Calculated properties

[HSE06] monoclinic Ga2 Ge1 Na2 O6 (space group C2/m, No. 12), aluminum-on-germanium substitution (Al_Ge) (remark: further charges may be stable): acceptor ionization energy (0/-1) = 0.99 eV, Ec − ε(0/-1) = 4.16 eV
[r2SCAN with HSE06 band edges] c-BAs, interstitial hydrogen atom (H_i): ε(+1/0) − Ev = 0.63 eV, donor ionization energy (+1/0) = 1.21 eV, acceptor ionization energy (0/-1) = 1.08 eV, Ec − ε(0/-1) = 0.75 eV
[r2SCAN+rVV10 with HSE06 band edges] tetragonal ordered Mg0.25Cd0.5Zn0.25Te (space group I-4, No. 82), vacant magnesium site (Va_Mg) (remark: further charges may be stable): ε(-1/-2) − Ev = 0.81 eV, Ec − ε(-1/-2) = 1.33 eV
[HSE06] monoclinic O8 Pb2 Ti3 (space group C2/m, No. 12), aluminum-on-titanium substitution (Al_Ti), Wyckoff position 2a (0, 0, 0): ε(+1/-1) − Ev = 0.30 eV, Ec − ε(+1/-1) = 2.51 eV
[r²SCAN] wurtzite ZnO (space group P63mc), O vacancy: ε(+2/0) − Ev = 0.67 eV
[HSE06] cubic Mg4 N12 P6 S1 (space group I-43m, No. 217), vacant nitrogen site (Va_N): ε(+3/+1) − Ev = 0.54 eV, Ec − ε(+3/+1) = 5.81 eV, ε(+1/0) − Ev = 3.17 eV, donor ionization energy (+1/0) = 3.18 eV, acceptor ionization energy (0/-1) = 3.18 eV, Ec − ε(0/-1) = 3.17 eV
[HSE06] rhombohedral Mg3 O6 Te1 (space group R-3, No. 148), nitrogen-on-oxygen substitution (N_O), 18f site at (0.03, 0.19, 0.88): ε(+1/0) − Ev = 1.31 eV, donor ionization energy (+1/0) = 3.79 eV, acceptor ionization energy (0/-1) = 2.66 eV, Ec − ε(0/-1) = 2.44 eV
[r2SCAN with HSE06 band edges] antiperovskite Ca3SnO (space group Pm-3m, No. 221), lithium-on-calcium substitution (Li_Ca): acceptor ionization energy (0/-1) = 0.00 eV, Ec − ε(0/-1) = 0.37 eV
[DD-RSH-CAM] YMgAlSe4 (space group Imma), Li on Mg's site (remark: further charges may be stable): acceptor ionization energy (0/-1) = 0.45 eV, Ec − ε(0/-1) = 1.30 eV
[HSE06] perovskite CaZrS3, nitrogen-on-sulfur substitution (N_S), crystallographic site 4c, frac. coords. [0.46, 0.25, 0.63]: ε(+3/-1) − Ev = 0.55 eV, Ec − ε(+3/-1) = 1.48 eV
[HSE06] KLiYF5 (space group P21/c), interstitial Y: ε(0/-3) − Ev = 9.45 eV, Ec − ε(0/-3) = 0.11 eV
[PBE0] low quartz (SiO2), carbon-fluorine pair (C_Si–F_O): ε(+1/0) − Ev = 5.48 eV, acceptor ionization energy (0/-1) = 6.85 eV
[HSE06] diamond cubic Si, sulfur-oxygen pair (S_Si–O_i): ε(+2/+1) − Ev = 0.49 eV, Ec − ε(+2/+1) = 0.66 eV, ε(+1/0) − Ev = 0.81 eV, donor ionization energy (+1/0) = 0.33 eV
[DD-RSH-CAM] monoclinic ordered AgInSe1.5S0.5 (space group C2, No. 5), vacant selenium site (Va_Se), crystallographic site 4c, frac. coords. [0.24, 0.24, 0.24]: ε(+2/0) − Ev = 0.54 eV, Ec − ε(+2/0) = 1.00 eV
[HSE06] triclinic P3 Ru1 (space group P-1, No. 2), oxygen-on-phosphorus substitution (O_P), 2i site at (0.18, 0.05, 0.94) (remark: further charges may be stable): ε(+1/0) − Ev = 1.19 eV, donor ionization energy (+1/0) = 0.74 eV
[HSE06] orthorhombic Bi2Se3 (space group Pnma), As on Se's site, site 4c at 0.37 0.25 0.55: ε(+3/+1) − Ev = 0.62 eV, Ec − ε(+3/+1) = 0.91 eV, ε(+1/-1) − Ev = 0.85 eV, Ec − ε(+1/-1) = 0.67 eV
[r2SCAN+rVV10 with HSE06 band edges] orthorhombic BiSbSe3 (space group Pnma), F on Se's site, site 4c at 0.37 0.25 0.56 (remark: further charges may be stable): ε(+1/-1) − Ev = 1.24 eV, Ec − ε(+1/-1) = 0.09 eV
[r²SCAN] 4H-SiC (space group P63mc), Al on Si's site next to C on Si's site: acceptor ionization energy (0/-1) = 0.16 eV
[r2SCAN+rVV10 with HSE06 band edges] AgCuZnSiTe4 (space group I-4), Al on Zn's site (remark: further charges may be stable): ε(+1/0) − Ev = 0.97 eV, donor ionization energy (+1/0) = 0.01 eV
[r2SCAN+rVV10 with HSE06 band edges] Ag2CdSnS4 (space group Pc), Sn on Cd's site (remark: further charges may be stable): ε(+2/0) − Ev = 0.78 eV, Ec − ε(+2/0) = 0.81 eV
[r2SCAN+rVV10 with HSE06 band edges] Rb2AgAs3Se6 (space group P21/c), Se vacancy, site 4e at 0.25 0.58 0.96 (remark: further charges may be stable): ε(+2/0) − Ev = 0.24 eV, Ec − ε(+2/0) = 1.90 eV
[r²SCAN] monoclinic HfO2 (space group P2_1/c, No. 14), nitrogen-tin pair (N_O–Sn_Hf): ε(+4/+2) − Ev = 0.34 eV, ε(+2/+1) − Ev = 0.97 eV, ε(+1/-1) − Ev = 0.91 eV
[HSE06] zincblende CdS, sulfur interstitial (S_i) (remark: further charges may be stable): ε(+2/+1) − Ev = 0.41 eV, Ec − ε(+2/+1) = 1.70 eV, ε(+1/0) − Ev = 0.68 eV, donor ionization energy (+1/0) = 1.43 eV
[HSE06] monoclinic In2 Mo1 O10 Te2 (space group P2_1/c, No. 14), antimony-on-tellurium substitution (Sb_Te), 4e Wyckoff site, (x, y, z) = (0.19, 0.19, 0.47): ε(+1/-1) − Ev = 2.03 eV, Ec − ε(+1/-1) = 1.89 eV